Q: What does r2SCAN, with a whole hole give for NBrO3 (#19) (element: N, hole: whole)?
A: The first inflection of the N K edge with a whole hole is 404.2 eV, the first peak of the N K edge with a whole hole is 404.6 eV, the cross-section at the first peak of the N K edge with a whole hole is 6.023 Mb and the tallest peak of the N K edge with a whole hole is 404.6 eV.

Q: What does r2SCAN, with a whole hole give for ZnN2O2F4 (#12) (element: N, hole: whole)?
A: The first inflection of the N K edge with a whole hole is 401.5 eV, the first peak of the N K edge with a whole hole is 401.8 eV, the cross-section at the first peak of the N K edge with a whole hole is 16.381 Mb and the tallest peak of the N K edge with a whole hole is 401.8 eV.